Crystal; Space group; Case; Functional; Mean nearest-neighbour (NN) spacing [angstrom]; Separation of the film's two opposite outermost atomic planes [angstrom]; Shortest nearest-neighbor distance [angstrom]
Al3TiN4 (100) surface; I4/mmm; thickness t = 4.1 Å; DFT-r2SCAN; 2.002; 2.264; 1.979
Zn3SeTe2 (010) surface; Cc; thickness t = 6.3 Å; DFT-HSE06; 2.483; 4.735; 2.407
AlCuCr (101) surface; P4/nmm; thickness t = 8.3 Å; DFT-r2SCAN; 2.383; 7.359; 2.164
Hg5SeTe4 (100) surface; I-4; thickness t = 15.3 Å; DFT-r2SCAN; 2.689; 15.00; 2.492